Relaxed structures from a DFT study of interstitial O at the C core of the basal 90° Shockley partial in SiC (P63mc)

They can include metastable forms and reference structures, such as a clean host or a free molecule. Learned potentials proposed many of the starting structures, and made any amorphous part.

The defect in the dipole's cell (C448OSi448, charge +2), relaxed in r2SCAN:
897
Lattice="19.5527 -20.1928 -1.5565 17.7566 20.1928 1.5522 0 0 12.3107" pbc="T T T"
C 17.579 -17.964 -0.017
Si 19.365 -17.339 -0.013
C 19.457 -15.449 -0.013
Si 15.938 -14.79 -0.012
Si 21.243 -14.824 -0.013
C 15.97 -12.9 -0.011
C 21.286 -12.926 -0.013
Si 14.206 -12.269 -0.011
Si 19.512 -12.286 -0.012
Si 24.859 -12.319 -0.018
C 14.204 -10.394 -0.01
C 19.522 -10.396 -0.011
C 24.868 -10.409 -0.013
Si 12.429 -9.783 -0.009
Si 17.743 -9.762 -0.01
Si 23.086 -9.76 -0.011
Si 28.433 -9.764 -0.013
C 12.409 -7.905 -0.013
C 17.72 -7.869 -0.009
C 23.076 -7.85 -0.009
C 28.441 -7.836 -0.007
Si 8.883 -7.348 -0.024
Si 14.169 -7.269 -0.011
Si 19.49 -7.239 -0.009
Si 24.857 -7.201 -0.008
Si 30.232 -7.206 -0.016
C 8.876 -5.482 -0.04
C 14.119 -5.386 -0.012
C 19.434 -5.349 -0.008
C 24.828 -5.29 -0.003
C 30.257 -5.29 -0.02
Si 5.389 -4.847 -0.009
Si 10.623 -4.832 -0.017
Si 15.868 -4.738 -0.009
Si 21.201 -4.706 -0.009
Si 32.075 -4.689 -0.011
Si 26.617 -4.62 0.031
C 5.47 -2.918 -0.005
C 10.575 -2.945 -0.015
C 15.755 -2.845 -0.008
C 21.084 -2.811 -0.012
C 32.16 -2.783 -0.017
Si 8.832 -2.415 -0.038
Si 3.743 -2.256 0.004
Si 13.967 -2.234 -0.011
Si 19.266 -2.195 -0.007
Si 24.641 -2.117 0.011
Si 30.37 -2.107 -0.029
C 8.476 -0.535 0
C 3.975 -0.356 0.012
C 13.731 -0.348 -0.012
C 19.058 -0.31 -0.005
C 36.006 -0.304 -0.009
C 26.563 -2.686 0.091
Si 27.17 0.538 0.37
C 7.157 -0.419 0.702
Si 25.08 0.535 1.403
C 20.235 -17.981 1.526
C 22.126 -15.474 1.525
C 16.807 -15.429 1.525
Si 23.928 -14.867 1.519
Si 18.583 -14.805 1.525
C 23.961 -12.956 1.521
C 13.327 -12.877 1.529
C 18.624 -12.911 1.526
Si 16.856 -12.276 1.526
Si 22.182 -12.3 1.525
C 11.549 -10.403 1.53
C 16.859 -10.393 1.527
C 22.194 -10.401 1.527
C 27.54 -10.417 1.525
Si 9.774 -9.805 1.529
Si 15.084 -9.769 1.528
Si 20.41 -9.762 1.528
Si 25.761 -9.76 1.527
C 9.762 -7.934 1.521
C 15.059 -7.883 1.526
C 20.391 -7.863 1.53
C 25.761 -7.838 1.53
Si 11.526 -7.311 1.525
Si 16.823 -7.251 1.529
Si 22.167 -7.227 1.53
Si 27.547 -7.191 1.536
C 6.242 -5.465 1.532
C 11.495 -5.436 1.522
C 16.766 -5.364 1.529
C 22.118 -5.333 1.531
C 27.555 -5.271 1.547
Si 8.024 -4.93 1.514
Si 13.238 -4.773 1.528
Si 18.524 -4.723 1.53
Si 23.891 -4.678 1.533
Si 29.381 -4.657 1.533
C 8.056 -3.094 1.493
C 2.882 -2.87 1.546
C 13.149 -2.88 1.532
C 18.404 -2.829 1.529
C 23.775 -2.783 1.535
C 29.452 -2.759 1.532
Si 11.385 -2.29 1.531
Si 16.601 -2.211 1.533
Si 21.939 -2.175 1.531
Si 33.109 -2.172 1.526
C 1.347 -0.319 1.544
C 16.373 -0.325 1.543
C 21.695 -0.292 1.528
C 33.358 -0.279 1.498
Si 9.409 0.214 1.461
Si 19.898 0.33 1.537
Si 35.154 0.339 1.521
Si 29.923 0.396 1.523
C 8.977 2.085 1.499
C 3.357 2.182 1.538
C 14.389 2.185 1.548
C 19.731 2.223 1.54
Si 5.184 2.758 1.528
Si 10.772 2.774 1.534
Si 16.165 2.826 1.543
Si 21.475 2.866 1.539
Si 31.856 2.897 1.542
C 5.264 4.658 1.525
C 10.697 4.664 1.538
C 16.075 4.716 1.543
C 21.401 4.751 1.546
C 31.922 4.784 1.542
Si 7.07 5.287 1.518
Si 12.484 5.325 1.541
Si 17.847 5.358 1.543
Si 28.428 5.461 1.549
C 7.084 7.209 1.531
C 12.449 7.231 1.542
C 17.802 7.253 1.545
C 28.427 7.327 1.545
Si 10.66 7.856 1.542
Si 16.018 7.874 1.545
Si 21.344 7.885 1.547
C 10.659 9.77 1.544
C 16.008 9.768 1.546
C 21.328 9.766 1.546
C 26.643 9.782 1.545
Si 14.23 10.406 1.546
Si 19.556 10.393 1.546
Si 24.868 10.382 1.546
C 14.249 12.311 1.548
C 19.566 12.287 1.546
C 24.863 12.258 1.543
Si 16.035 12.93 1.548
Si 21.338 12.887 1.546
C 16.09 14.825 1.549
C 21.376 14.78 1.547
Si 6.371 -2.49 1.557
Si 27.658 -2.093 1.607
C 11.154 -0.403 1.55
Si 3.14 0.308 1.559
Si 14.547 0.293 1.556
C 30.083 2.291 1.558
C 24.914 2.387 1.551
Si 26.664 2.993 1.602
C 26.668 4.849 1.575
Si 23.151 5.404 1.553
C 23.121 7.285 1.55
Si 26.652 7.917 1.552
Si 17.88 15.447 1.55
C 17.998 17.346 1.554
Si 16.244 17.994 1.551
C 28.154 -0.239 1.737
C 7.106 -0.499 2.086
C 8.445 -0.588 2.793
Si 8.854 -2.423 3.023
Si 24.682 -2.121 3.043
C 24.412 -0.237 2.999
C 30.817 -0.248 3.013
Si 22.558 0.36 3.046
Si 32.558 0.364 3.049
Si 7.961 2.727 3.026
C 7.964 4.635 3.05
C 17.575 -17.962 3.061
Si 19.363 -17.337 3.063
C 19.456 -15.447 3.063
Si 15.948 -14.777 3.065
Si 21.243 -14.822 3.063
C 15.977 -12.892 3.066
C 21.286 -12.924 3.063
Si 14.209 -12.271 3.069
Si 19.512 -12.286 3.065
Si 24.859 -12.319 3.061
C 14.206 -10.396 3.068
C 19.521 -10.396 3.067
C 24.868 -10.409 3.065
Si 12.432 -9.788 3.066
Si 17.741 -9.763 3.067
Si 23.085 -9.76 3.066
Si 28.433 -9.764 3.068
C 12.412 -7.914 3.061
C 17.717 -7.87 3.068
C 23.076 -7.85 3.068
C 28.44 -7.836 3.076
Si 8.886 -7.358 3.067
Si 14.171 -7.276 3.065
Si 19.488 -7.24 3.068
Si 24.858 -7.203 3.069
Si 30.232 -7.207 3.077
C 8.884 -5.499 3.059
C 14.125 -5.397 3.064
C 19.431 -5.351 3.069
C 24.831 -5.293 3.069
C 30.259 -5.29 3.084
Si 5.399 -4.837 3.086
Si 10.63 -4.846 3.065
Si 15.872 -4.741 3.069
Si 21.198 -4.708 3.069
Si 32.082 -4.696 3.074
Si 26.62 -4.623 3.076
C 10.601 -2.957 3.075
C 5.488 -2.924 3.104
C 15.762 -2.847 3.072
C 21.077 -2.816 3.068
C 32.179 -2.801 3.077
C 26.57 -2.69 3.078
Si 3.769 -2.248 3.087
Si 13.974 -2.244 3.081
Si 19.261 -2.198 3.069
Si 30.407 -2.111 3.069
C 4.01 -0.355 3.084
C 13.692 -0.361 3.128
C 19.043 -0.313 3.064
C 36 -0.301 3.07
Si 0.497 0.323 3.087
Si 17.244 0.314 3.073
C 6.087 2.114 3.065
C 11.671 2.124 3.096
C 17.077 2.207 3.077
C 22.359 2.247 3.08
C 32.71 2.258 3.074
C 27.528 2.379 3.148
Si 2.487 2.83 3.087
Si 13.469 2.791 3.09
Si 18.833 2.845 3.076
Si 24.075 2.93 3.101
Si 34.482 2.875 3.073
Si 29.277 3.002 3.092
C 13.385 4.686 3.081
C 18.747 4.732 3.081
C 24.034 4.803 3.102
C 29.302 4.855 3.083
Si 9.771 5.284 3.075
Si 15.168 5.34 3.083
Si 20.506 5.374 3.083
Si 25.786 5.446 3.109
Si 31.07 5.44 3.081
C 9.763 7.206 3.08
C 15.127 7.242 3.083
C 20.466 7.264 3.085
C 25.772 7.314 3.094
Si 7.982 7.857 3.075
Si 13.339 7.865 3.084
Si 18.687 7.879 3.084
Si 23.996 7.902 3.089
Si 29.311 7.922 3.084
C 13.333 9.77 3.085
C 18.672 9.767 3.084
C 23.983 9.773 3.085
Si 11.554 10.42 3.084
Si 16.898 10.4 3.084
Si 22.208 10.384 3.085
C 11.567 12.343 3.086
C 16.916 12.3 3.086
C 22.21 12.268 3.085
Si 23.981 12.85 3.085
Si 18.693 12.915 3.086
Si 13.363 12.952 3.085
C 18.747 14.809 3.088
C 13.408 14.852 3.085
Si 20.524 15.42 3.091
Si 15.214 15.467 3.087
C 15.324 17.367 3.087
Si 18.895 17.977 3.095
Si 5.792 0.247 3.236
Si 11.833 0.229 3.175
Si 27.874 0.566 3.442
Si 8.373 0.208 4.48
Si 29.967 0.543 4.471
C 20.232 -17.979 4.6
Si 22.034 -17.355 4.604
C 22.124 -15.468 4.601
C 16.805 -15.431 4.603
Si 23.924 -14.857 4.602
Si 18.582 -14.805 4.603
C 13.325 -12.885 4.608
C 18.624 -12.911 4.604
C 23.959 -12.95 4.601
Si 16.856 -12.277 4.606
Si 22.181 -12.297 4.603
C 11.553 -10.406 4.607
C 16.859 -10.393 4.607
C 22.193 -10.399 4.605
C 27.539 -10.418 4.605
Si 9.776 -9.814 4.608
Si 15.084 -9.769 4.607
Si 20.409 -9.761 4.606
Si 25.761 -9.759 4.605
C 9.768 -7.951 4.602
C 15.059 -7.884 4.606
C 20.392 -7.861 4.607
C 25.76 -7.836 4.608
Si 11.531 -7.327 4.6
Si 16.823 -7.252 4.607
Si 22.169 -7.224 4.607
Si 27.542 -7.181 4.614
C 6.252 -5.464 4.613
C 11.509 -5.462 4.597
C 16.767 -5.366 4.608
C 22.124 -5.327 4.607
C 27.532 -5.247 4.626
Si 8.022 -4.892 4.596
Si 13.251 -4.795 4.61
Si 18.525 -4.724 4.608
Si 23.902 -4.671 4.606
Si 29.335 -4.605 4.609
C 8.058 -3.031 4.571
C 2.887 -2.864 4.623
C 13.185 -2.912 4.617
C 18.409 -2.832 4.609
C 23.808 -2.768 4.597
C 29.334 -2.631 4.604
Si 11.424 -2.369 4.647
Si 16.613 -2.214 4.611
Si 21.95 -2.173 4.6
Si 33.119 -2.173 4.606
C 1.367 -0.319 4.628
C 16.409 -0.328 4.613
C 21.695 -0.293 4.575
C 33.357 -0.28 4.603
Si 14.607 0.293 4.627
Si 19.897 0.329 4.594
Si 35.151 0.34 4.61
Si 25.12 0.387 4.599
C 8.806 2.073 4.561
C 3.376 2.183 4.628
C 14.408 2.185 4.618
C 19.726 2.221 4.612
C 24.96 2.286 4.632
C 30.141 2.393 4.62
Si 10.704 2.692 4.617
Si 5.205 2.781 4.636
Si 16.175 2.829 4.617
Si 21.469 2.865 4.615
Si 31.89 2.94 4.615
C 10.664 4.62 4.618
C 5.266 4.675 4.619
C 16.08 4.718 4.619
C 21.398 4.752 4.621
C 31.942 4.813 4.618
Si 7.073 5.292 4.606
Si 12.465 5.303 4.619
Si 17.849 5.359 4.62
Si 23.145 5.416 4.628
Si 28.428 5.45 4.632
C 7.085 7.213 4.614
C 12.441 7.219 4.62
C 17.804 7.254 4.622
C 23.117 7.292 4.627
C 28.428 7.32 4.626
Si 10.658 7.857 4.619
Si 16.019 7.874 4.621
Si 21.342 7.888 4.624
Si 26.654 7.914 4.63
C 10.659 9.772 4.621
C 16.008 9.769 4.622
C 21.327 9.768 4.624
C 26.645 9.778 4.622
Si 14.23 10.407 4.622
Si 19.556 10.395 4.624
Si 24.868 10.379 4.624
C 14.249 12.314 4.624
C 19.568 12.289 4.625
C 24.864 12.254 4.622
Si 16.036 12.931 4.624
Si 21.34 12.89 4.626
C 16.09 14.826 4.625
C 21.382 14.782 4.628
Si 17.881 15.449 4.628
C 17.999 17.349 4.631
Si 16.243 17.995 4.628
Si 6.385 -2.305 4.656
Si 27.377 -2.065 4.673
Si 3.182 0.299 4.656
Si 26.67 2.974 4.676
C 26.665 4.836 4.65
C 11.017 -0.541 4.849
C 6.598 -0.407 4.767
C 26.895 -0.232 4.798
C 9.488 -0.574 5.652
Si 8.984 -2.402 6.036
C 17.576 -17.963 6.135
Si 19.362 -17.337 6.137
C 19.455 -15.448 6.141
Si 15.939 -14.791 6.142
Si 21.24 -14.82 6.14
C 15.972 -12.901 6.144
C 21.285 -12.922 6.141
Si 14.207 -12.271 6.145
Si 19.511 -12.285 6.143
Si 24.859 -12.316 6.14
C 14.206 -10.396 6.146
C 19.521 -10.395 6.144
C 24.868 -10.407 6.143
Si 12.431 -9.789 6.148
Si 17.742 -9.762 6.145
Si 23.085 -9.759 6.144
Si 28.433 -9.763 6.143
C 12.412 -7.914 6.147
C 17.718 -7.869 6.146
C 23.076 -7.849 6.146
C 28.44 -7.835 6.148
Si 8.885 -7.365 6.138
Si 14.172 -7.279 6.149
Si 19.489 -7.239 6.146
Si 24.857 -7.201 6.148
Si 30.232 -7.206 6.14
C 8.891 -5.514 6.122
C 19.434 -5.35 6.147
C 30.257 -5.289 6.135
Si 5.398 -4.822 6.149
Si 21.201 -4.707 6.146
Si 32.075 -4.689 6.143
C 21.086 -2.812 6.142
C 32.159 -2.783 6.137
Si 19.268 -2.197 6.146
Si 30.369 -2.107 6.125
C 19.065 -0.311 6.145
C 24.234 -0.262 6.102
C 36.006 -0.303 6.14
C 30.639 -0.215 6.077
Si 22.491 0.35 6.127
Si 32.489 0.374 6.12
C 11.707 2.125 6.145
Si 7.971 2.723 6.138
C 7.969 4.636 6.148
C 14.129 -5.4 6.152
C 24.828 -5.289 6.152
Si 10.65 -4.896 6.152
Si 15.876 -4.745 6.15
Si 26.617 -4.62 6.186
C 10.66 -3.065 6.166
C 5.482 -2.927 6.16
C 15.777 -2.853 6.155
C 26.562 -2.685 6.246
Si 3.777 -2.242 6.17
Si 14 -2.248 6.159
Si 24.641 -2.117 6.166
C 13.803 -0.359 6.169
C 4.044 -0.348 6.227
Si 12.014 0.233 6.211
Si 0.487 0.325 6.152
Si 17.259 0.315 6.153
C 6.106 2.135 6.202
C 17.08 2.207 6.155
C 22.349 2.246 6.15
C 32.698 2.259 6.152
C 27.516 2.355 6.227
Si 13.486 2.804 6.15
Si 18.837 2.844 6.155
Si 24.069 2.934 6.154
Si 29.268 2.949 6.175
Si 34.477 2.872 6.153
C 13.393 4.694 6.156
C 18.749 4.732 6.158
C 24.031 4.804 6.16
C 29.295 4.823 6.169
Si 9.772 5.287 6.153
Si 15.173 5.345 6.156
Si 20.508 5.373 6.161
Si 25.786 5.443 6.182
Si 31.064 5.429 6.159
C 9.764 7.209 6.156
C 15.129 7.245 6.159
C 20.467 7.263 6.163
C 25.772 7.313 6.171
Si 7.983 7.858 6.156
Si 13.341 7.865 6.157
Si 18.688 7.879 6.161
Si 23.996 7.9 6.167
Si 29.313 7.922 6.162
C 13.335 9.768 6.159
C 18.673 9.768 6.162
C 23.983 9.77 6.163
Si 11.556 10.416 6.161
Si 16.898 10.401 6.161
Si 22.21 10.385 6.163
C 11.573 12.332 6.164
C 16.916 12.3 6.163
C 22.213 12.269 6.163
Si 13.365 12.95 6.165
Si 18.694 12.916 6.164
Si 23.986 12.854 6.163
C 13.413 14.849 6.167
C 18.748 14.81 6.165
Si 20.527 15.426 6.169
Si 15.216 15.466 6.165
C 15.329 17.365 6.166
Si 18.902 17.978 6.172
Si 5.917 0.251 6.311
Si 27.169 0.538 6.525
Si 9.459 0.19 7.448
Si 8.025 -4.892 7.637
C 8.066 -3.04 7.567
Si 25.079 0.534 7.558
C 8.994 2.071 7.614
C 20.223 -17.98 7.679
Si 22.022 -17.352 7.677
C 22.119 -15.465 7.68
C 16.807 -15.43 7.68
Si 18.582 -14.805 7.679
Si 23.917 -14.847 7.676
C 13.328 -12.878 7.685
C 18.624 -12.911 7.681
C 23.955 -12.945 7.679
Si 16.856 -12.277 7.682
Si 22.178 -12.295 7.681
C 11.55 -10.405 7.689
C 16.86 -10.393 7.684
C 22.192 -10.398 7.683
C 27.54 -10.416 7.682
Si 9.774 -9.809 7.689
Si 15.084 -9.77 7.686
Si 20.408 -9.761 7.684
Si 25.761 -9.759 7.683
C 9.764 -7.94 7.684
C 15.06 -7.885 7.688
C 20.39 -7.862 7.685
C 25.761 -7.838 7.686
Si 11.531 -7.326 7.693
Si 16.824 -7.252 7.687
Si 22.167 -7.227 7.685
Si 27.547 -7.19 7.691
C 6.251 -5.464 7.68
C 11.509 -5.464 7.699
C 16.77 -5.366 7.69
C 22.118 -5.333 7.686
C 27.555 -5.271 7.702
Si 13.245 -4.782 7.691
Si 18.528 -4.724 7.687
Si 23.891 -4.678 7.689
Si 29.381 -4.656 7.688
C 2.867 -2.877 7.688
C 13.173 -2.891 7.699
C 18.414 -2.831 7.688
C 23.775 -2.783 7.69
C 29.452 -2.759 7.687
Si 6.379 -2.369 7.694
Si 11.412 -2.306 7.69
Si 16.617 -2.213 7.694
Si 21.939 -2.176 7.687
Si 33.108 -2.172 7.679
C 11.22 -0.413 7.742
C 1.321 -0.318 7.694
C 16.418 -0.326 7.699
C 21.695 -0.293 7.684
C 33.355 -0.279 7.651
Si 3.109 0.309 7.696
Si 14.618 0.298 7.711
Si 19.899 0.329 7.691
Si 35.149 0.339 7.67
Si 29.923 0.396 7.678
C 3.352 2.192 7.702
C 14.408 2.19 7.694
C 19.731 2.222 7.694
C 30.083 2.29 7.713
C 24.913 2.387 7.707
Si 5.184 2.789 7.708
Si 10.785 2.769 7.677
Si 16.176 2.832 7.694
Si 21.475 2.865 7.694
Si 31.856 2.897 7.697
C 5.258 4.681 7.705
C 10.701 4.664 7.689
C 16.081 4.721 7.696
C 21.401 4.751 7.701
C 26.668 4.849 7.73
C 31.922 4.783 7.698
Si 7.071 5.289 7.688
Si 12.486 5.327 7.695
Si 17.85 5.36 7.697
Si 23.152 5.403 7.708
Si 28.428 5.46 7.705
C 7.084 7.212 7.695
C 12.45 7.233 7.698
C 17.804 7.255 7.699
C 23.121 7.284 7.706
C 28.429 7.327 7.701
Si 10.661 7.857 7.696
Si 16.02 7.876 7.698
Si 21.345 7.885 7.702
Si 26.653 7.914 7.708
C 10.659 9.772 7.7
C 16.009 9.769 7.699
C 21.329 9.766 7.701
C 26.645 9.778 7.702
Si 14.23 10.406 7.7
Si 19.557 10.394 7.701
Si 24.868 10.377 7.701
C 24.865 12.249 7.699
C 14.249 12.311 7.702
C 19.568 12.287 7.702
Si 16.035 12.93 7.702
Si 21.341 12.892 7.701
C 16.089 14.825 7.703
C 21.382 14.78 7.703
Si 17.879 15.447 7.703
C 17.995 17.346 7.704
Si 16.243 17.995 7.702
Si 27.658 -2.093 7.762
Si 26.664 2.992 7.757
C 28.154 -0.239 7.892
C 6.78 -0.537 7.956
C 8.38 -0.546 8.786
Si 8.809 -2.373 9.1
C 17.572 -17.963 9.218
Si 19.358 -17.337 9.219
C 19.453 -15.448 9.22
Si 15.949 -14.778 9.221
Si 21.238 -14.82 9.219
C 15.978 -12.893 9.222
C 21.283 -12.923 9.22
Si 14.209 -12.272 9.225
Si 19.51 -12.285 9.221
Si 24.86 -12.32 9.217
C 14.206 -10.397 9.226
C 19.521 -10.395 9.223
C 24.869 -10.41 9.221
Si 12.432 -9.788 9.228
Si 17.742 -9.763 9.224
Si 23.086 -9.76 9.222
Si 28.433 -9.763 9.223
C 12.415 -7.914 9.229
C 17.719 -7.87 9.225
C 23.076 -7.85 9.224
C 28.44 -7.835 9.231
Si 8.88 -7.341 9.217
Si 14.172 -7.273 9.227
Si 19.489 -7.24 9.225
Si 24.858 -7.202 9.224
Si 30.232 -7.206 9.232
C 8.87 -5.471 9.203
C 14.126 -5.39 9.23
C 19.433 -5.351 9.227
C 24.831 -5.293 9.225
C 30.259 -5.29 9.24
Si 5.385 -4.848 9.214
Si 10.618 -4.829 9.214
Si 15.874 -4.739 9.229
Si 21.199 -4.709 9.225
Si 32.082 -4.696 9.229
Si 26.62 -4.622 9.231
C 5.454 -2.961 9.212
C 10.559 -2.942 9.208
C 15.768 -2.846 9.234
C 21.08 -2.816 9.225
C 32.179 -2.801 9.232
C 26.57 -2.69 9.234
Si 3.742 -2.258 9.217
Si 13.986 -2.232 9.238
Si 19.266 -2.198 9.228
Si 24.682 -2.121 9.199
Si 30.407 -2.111 9.224
C 3.938 -0.352 9.226
C 19.052 -0.313 9.226
C 35.984 -0.302 9.222
C 24.411 -0.238 9.155
C 30.817 -0.248 9.168
Si 5.715 0.229 9.196
Si 0.47 0.325 9.23
Si 17.259 0.317 9.235
Si 22.557 0.36 9.203
Si 32.558 0.363 9.204
C 11.717 2.156 9.229
C 17.08 2.21 9.234
C 22.358 2.247 9.236
C 32.71 2.257 9.23
Si 8.002 2.656 9.177
Si 13.496 2.813 9.234
Si 18.836 2.847 9.232
Si 34.481 2.874 9.228
Si 29.277 3.001 9.248
C 7.975 4.594 9.21
C 13.401 4.703 9.234
C 18.749 4.734 9.236
C 29.302 4.854 9.239
Si 9.776 5.282 9.225
Si 15.178 5.35 9.236
Si 20.508 5.375 9.239
Si 31.071 5.44 9.237
C 9.763 7.205 9.233
C 15.132 7.249 9.238
C 20.467 7.264 9.24
Si 7.983 7.858 9.233
Si 13.343 7.871 9.237
Si 18.688 7.879 9.238
Si 23.996 7.902 9.245
Si 29.312 7.922 9.241
C 13.335 9.773 9.239
C 18.672 9.767 9.239
C 23.983 9.772 9.241
Si 11.554 10.421 9.239
Si 16.898 10.4 9.239
Si 22.21 10.385 9.24
C 11.566 12.343 9.242
C 16.914 12.299 9.24
C 22.213 12.268 9.239
Si 18.691 12.913 9.24
Si 23.986 12.855 9.235
Si 13.362 12.952 9.24
C 18.742 14.806 9.241
C 13.407 14.852 9.24
Si 20.52 15.417 9.238
Si 15.213 15.467 9.241
C 15.321 17.366 9.24
Si 18.887 17.977 9.242
C 13.771 -0.345 9.258
Si 11.956 0.264 9.265
C 6.089 2.077 9.252
C 27.528 2.379 9.304
Si 24.074 2.929 9.257
C 24.034 4.803 9.258
Si 25.786 5.445 9.265
C 25.772 7.313 9.251
Si 27.874 0.565 9.598
Si 9.098 0.178 10.612
Si 29.968 0.542 10.627
Si 8.007 -4.866 10.733
C 8.013 -2.963 10.702
Si 6.291 -2.413 10.731
Si 11.348 -2.276 10.747
O 6.195 -0.579 10.665
C 21.695 -0.293 10.734
C 8.948 2.066 10.718
C 20.228 -17.981 10.757
Si 22.026 -17.357 10.757
C 22.122 -15.47 10.756
C 16.805 -15.432 10.76
Si 23.921 -14.858 10.752
Si 18.581 -14.806 10.76
C 23.957 -12.952 10.756
C 13.323 -12.884 10.763
C 18.623 -12.912 10.761
Si 16.856 -12.276 10.762
Si 22.18 -12.298 10.758
C 11.549 -10.403 10.764
C 16.859 -10.393 10.763
C 22.193 -10.4 10.76
C 27.54 -10.419 10.758
Si 9.774 -9.805 10.762
Si 15.084 -9.768 10.763
Si 20.41 -9.761 10.761
Si 25.762 -9.759 10.76
C 9.763 -7.935 10.754
C 15.06 -7.882 10.764
C 20.393 -7.861 10.763
C 25.76 -7.836 10.764
Si 11.525 -7.307 10.759
Si 16.824 -7.251 10.764
Si 22.17 -7.225 10.763
Si 27.542 -7.181 10.77
C 6.243 -5.455 10.76
C 11.491 -5.43 10.755
C 16.768 -5.365 10.766
C 22.125 -5.327 10.764
C 27.533 -5.247 10.781
Si 13.231 -4.766 10.761
Si 18.526 -4.723 10.765
Si 23.903 -4.671 10.762
Si 29.335 -4.605 10.765
C 2.874 -2.872 10.769
C 13.128 -2.87 10.762
C 18.409 -2.83 10.767
C 23.809 -2.768 10.754
C 29.335 -2.631 10.76
Si 16.613 -2.21 10.77
Si 21.951 -2.173 10.757
Si 33.119 -2.173 10.763
Si 27.377 -2.065 10.828
C 11.002 -0.398 10.75
C 1.325 -0.321 10.774
C 16.413 -0.323 10.777
C 33.356 -0.281 10.76
Si 3.103 0.308 10.766
Si 14.614 0.302 10.782
Si 19.897 0.329 10.755
Si 35.148 0.339 10.769
Si 25.12 0.387 10.754
C 3.352 2.187 10.772
C 14.412 2.195 10.776
C 19.726 2.222 10.77
C 24.96 2.286 10.788
C 30.142 2.393 10.776
Si 5.179 2.8 10.752
Si 10.771 2.755 10.755
Si 16.178 2.834 10.774
Si 21.468 2.866 10.772
Si 31.89 2.94 10.771
Si 26.67 2.974 10.831
C 5.259 4.681 10.765
C 10.691 4.654 10.767
C 16.084 4.723 10.775
C 21.398 4.753 10.777
C 26.665 4.836 10.806
C 31.942 4.812 10.774
Si 7.078 5.273 10.755
Si 12.483 5.323 10.772
Si 17.852 5.361 10.776
Si 23.145 5.416 10.784
Si 28.428 5.45 10.788
C 7.087 7.201 10.767
C 12.448 7.231 10.775
C 17.805 7.256 10.777
C 23.117 7.293 10.783
C 28.428 7.32 10.782
Si 10.66 7.856 10.773
Si 16.021 7.877 10.777
Si 21.342 7.889 10.78
Si 26.653 7.915 10.787
C 10.659 9.771 10.777
C 16.009 9.77 10.778
C 21.327 9.768 10.779
C 26.644 9.779 10.78
Si 14.231 10.408 10.778
Si 19.554 10.393 10.779
Si 24.869 10.381 10.779
C 14.248 12.314 10.779
C 19.564 12.285 10.779
C 24.864 12.258 10.776
Si 16.034 12.93 10.779
Si 21.336 12.885 10.777
C 16.088 14.825 10.78
C 21.372 14.77 10.777
Si 17.877 15.447 10.78
C 17.991 17.347 10.782
Si 16.237 17.994 10.781
C 26.895 -0.232 10.954
Si 5.714 0.251 12.132
C 30.64 -0.215 12.234
C 24.235 -0.262 12.258
Si 0.484 0.324 12.317
Si 11.919 0.266 12.295
Si 17.247 0.317 12.317
Si 22.492 0.351 12.283
Si 32.49 0.373 12.278
C 6.09 2.085 12.258
C 11.703 2.155 12.303
C 17.076 2.209 12.316
C 22.349 2.247 12.306
C 32.698 2.259 12.309
Si 8.007 2.675 12.27
Si 13.488 2.81 12.311
Si 18.834 2.844 12.313
Si 24.069 2.934 12.31
Si 29.268 2.949 12.331
Si 34.477 2.871 12.311
C 7.974 4.601 12.293
C 13.396 4.7 12.312
C 18.748 4.732 12.315
C 24.031 4.805 12.316
C 29.295 4.823 12.325
Si 9.777 5.284 12.305
Si 15.175 5.348 12.313
Si 20.507 5.373 12.317
Si 25.785 5.444 12.338
Si 31.064 5.429 12.315
C 9.763 7.205 12.312
C 15.131 7.247 12.315
C 20.466 7.264 12.318
C 25.771 7.313 12.327
Si 7.983 7.856 12.308
Si 13.343 7.869 12.314
Si 18.687 7.878 12.318
Si 23.996 7.902 12.322
Si 29.311 7.924 12.318
C 13.336 9.77 12.316
C 18.672 9.767 12.318
C 23.983 9.773 12.319
Si 11.556 10.416 12.316
Si 16.897 10.4 12.318
Si 22.21 10.385 12.318
C 11.572 12.331 12.32
C 16.914 12.299 12.319
C 22.212 12.271 12.318
Si 13.365 12.949 12.32
Si 18.691 12.913 12.318
Si 23.985 12.856 12.315
C 13.413 14.849 12.323
C 18.743 14.807 12.319
Si 20.52 15.417 12.316
Si 15.216 15.466 12.321
C 15.329 17.365 12.323
Si 18.887 17.974 12.322
C 27.516 2.355 12.382
